First-principles data

## wurtzite AlN, Hf-S pair (HfAl–SN), charge +1, spin 1/2, about Cs symmetry, nucleus: Al with 3 N at 1.85 to 1.86 Å and 1 S at 2.21 Å, 3.83 Å from the atom with the most spin
r²SCAN on HSE06 geometries results
aluminum-27 nuclear quadrupole coupling eQV_zz/h: 10.7 MHz
atomic spin population (Voronoi partitioning): 0.026 electrons

## θ-Al2O3, Mg substituting for Al (MgAl), Al site in a shell of 6 O, mean radius 1.93 Å, charge states +1 and 0 with net moments of 2 μB and 1 μB respectively
DD-r²SCAN results
(1+/0) donor level above the valence band: 1.38 eV
(1+/0) donor level below the conduction band: 7.27 eV

## non-crystalline As2Se3, reaction As-As + HF → As-F + H-As of one molecule with one As-As bond, single 2.55 Å As–As bond, a low-TS choice, attacked As linked to 2 Se and 1 As, leaving As linked to 2 Se and 1 As at angles of 101° and 103° to the bond
rev-vdW-DF2 on r²SCAN+rVV10 geometries results
remark: the same calculation in r2SCAN+rVV10 missed its lab check on reaction energies; a learned potential made the glass
reaction energy relative to the gas-phase molecule and the pristine glass (negative = exothermic): 0.08 eV

## MgO [Fm-3m], Tc on Mg's site, net spin 2 μB at charge +1 and 1 μB at charge 0
HSE06 results
remark: the carrier changes its orbital on the way; such barriers missed their lab check, and real ones can be far lower
electron capture barrier from Marcus theory (initial charge state +1): 0.32 eV
hole capture barrier from Marcus theory (initial charge state 0): 1.76 eV